Calculated properties

Task: estimate the AM05 result for MgAu2ZnGa in P3m1.
Answer: density of states within about 0.2 eV of the Fermi level 0.248 states/eV per atom

Q: What does rev-vdW-DF2 give for Zr4CoPd in P4/mmm?
A: The density of states within about 0.2 eV of the Fermi level is 0.910 states/eV per atom, the spin polarisation near the Fermi level is -7.82 % and the largest spin moment on one atom is 0.434 μB.